First-principles data

We ran PBEsol on V7CrC4O4 in Cm and found that its mean distance from V to its 6 nearest neighbours is 2.080 Å and its mean distance from Cr to its 6 nearest neighbours is 2.103 Å.
We ran MACE-MPA-0 (machine-learned potential) on Sr$_{2}$Pd$_{2}$Ga in C2/c and found that its volume is 24.8 Å³/atom.
When neutral fluorine in an interstitial position (F$_\text{i}$) in Mg$_{6}$CdZnO$_{8}$ in C2/m (32 atoms per supercell) is calculated with LDA (VWN), the computed widest gap near the Fermi level is 0.997 eV and the computed gap between filled and empty levels is 0.997 eV.
When V$_{4}$SnC$_{2}$Se(11-20) in P-6m2 (7.7 Å thick film) is calculated with r²SCAN, the work function is 4.31 eV.
We ran r²SCAN on a zirconium dopant on a hafnium site (ZrHf) in Hf$_{2}$PdSi$_{2}$ in P4/mbm (1 out of 12) and found that its lattice constant a is 6.406 Å, its lattice constant c is 4.002 Å, its mean distance from the doped site to its 15 nearest neighbours is 3.042 Å and its change in volume per atom is 0.296 %.
When TiTaMo$_{3}$ in Fmm2 is calculated with r²SCAN, the density of states within about 0.2 eV of the Fermi level is 0.882 states/eV per atom.
When Co$_{4}$ZnGa$_{3}$(11-20) in R-3m (4.0 Å thick film) is calculated with HISS (remark: doubtful: the cells may be in different spin or electronic states, so their differences needn't come from the stated change), the density of states within about 0.2 eV of the Fermi level is 0.264 states/eV per atom.
When Ir substituting for Ni in L12 Ni3Sn in Pm-3m (16.7% Ir) is calculated with PBEsol, the density of states within about 0.4 eV of the Fermi level is 1.017 states/eV per atom.
We ran r²SCAN on neutral hydrogen in an interstitial position (H$_\text{i}$) in InGa$_{3}$P$_{2}$As$_{2}$ in P-4m2 (32 atoms per supercell) and found that its largest shift of a host atom is 0.452 Å.
We ran PBEsol on MgIrCoAl in F-43m and found that its bulk modulus is 174 GPa.
When Cl substituting for O in Na2Ba2UO2S4 in P-1 (1 in 6) is calculated with PBEsol, the lattice constant a is 6.445 Å, the lattice constant b is 6.801 Å, the lattice constant c is 6.830 Å, the mean distance from the doped site to its nearest neighbour is 2.493 Å and the change in volume per atom is 3.233 %.
In the lab, undoped MgSiO3 (enstatite, Pbca) shows a band gap of 8.8 eV (300 K, normal-incidence specular reflectance). We ran HSE06 on a germanium dopant on a magnesium site (GeMg) in akimotoite (MgSiO$_{3}$) (1 out of 8) and found that its computed widest gap near the Fermi level is 5.280 eV and its computed gap between filled and empty levels is 5.280 eV.
We ran PBEsol on the (100) facet of Ge2 Rh2 U1 in P4/nmm, no. 129 (8.3 Å film) (remark: not the ground state) and found that its work function is 4.32 eV.
We ran PBEsol on RbSc$_{5}$Te$_{4}$Se$_{4}$ in Cm and found that its formation energy is -1.46 eV/atom.
We ran HSE06 on Ta$_{3}$O$_{7}$F(010) in Cmmm (16.0 Å thick film) and found that its surface energy is 1.22 J/m2.
When the (100) surface of Mg2HgZnS4 in I-42m (5.7 Å film) is calculated with HSE06, the surface energy is 0.89 J/m2.
We ran PBEsol on InAl$_{4}$AsP$_{4}$ in Imm2 and found that its hole mass (harmonic mean over directions) is 0.415 m_e.
We ran OFR2 on Ge substituting for As in CdSnPAs in I212121 (1 in 10) (remark: doubtful: it includes the strain energy of another functional's geometry) and found that its substitution energy is 1.12 eV.
We ran HSE06+D3(BJ) on a sheet of NbMo4SSe9 in Cm (1 layer) and found that its density of states within about 0.2 eV of the Fermi level is 0.340 states/eV per atom.
We ran N12 on the (0001) surface of Y2Pt6P in R-3m (5.7 Å film) (remark: doubtful: it includes the strain energy of another functional's geometry) and found that its surface energy is 1.05 J/m2.
We ran PBEsol+DMFT on Na$_{2}$MoCl$_{6}$ in P-31m and found that its computed band gap is 0.00 eV.
We ran optB88-vdW on Ti$_{4}$WGe$_{3}$(101) in I4/mcm (6.8 Å thick film) and found that its work function is 4.07 eV.
We ran r²SCAN on a neutral H interstitial in Mg2Ge in P31m (27-atom cell, Ge-rich) and found that its formation energy is 0.38 eV.
We ran PBEsol on Pb$_{4}$GeTe$_{5}$ in R-3m and found that its computed band gap is 0.47 eV.
When Cd$_{2}$ZnS$_{2}$Te in P3m1 is calculated with rSCAN (remark: doubtful: it includes the strain energy of another functional's geometry), the formation energy is -0.73 eV/atom.
We ran rev-vdW-DF2 on Sb2Te3Se2 in Cm and found that its elastic Debye temperature is 125.6 K.
We ran HSEsol on a (11-20) film of SrGeF (about 8 Å thick (on the ordered crystal's own axes), with Pb for the outermost Ge) and found that its computed band gap is 0.48 eV.
When Sr$_{3}$Sn$_{2}$GeF$_{18}$ in Immm is calculated with HSE06, the energy of mixing from SrSnF6 and SrGeF6 in the Fm-3m structure is 3.438 meV/atom.
When Pt$_{2}$Au$_{3}$Ag$_{2}$(001) in C2/m (17.0 Å thick film) is calculated with MACE-MPA-0 (machine-learned potential), the surface energy is 0.82 J/m2.
We ran AM05 on Ba$_{4}$Sc$_{3}$O$_{10}$ in I4/mmm and found that its density of states within about 0.4 eV of the Fermi level is 0.968 states/eV per atom.
When a neutral platinum-on-tellurium antisite defect (PtTe) in Pt$_{2}$S$_{2}$SeTe in P2/m (relative to the pure elements, supercell of 24 atoms) is calculated with PET-OMat-S (machine-learned potential) (remark: doubtful: it includes the strain energy of another functional's geometry), the formation energy is 1.07 eV.
When a lanthanum dopant on a scandium site (LaSc) in KNa$_{2}$ScBr$_{6}$ in R3 (1 out of 4) is calculated with HSE06, the lattice constant a is 7.495 Å, the lattice constant c is 20.50 Å, the mean distance from the doped site to its 6 nearest neighbours is 2.945 Å and the change in volume per atom is 2.388 %.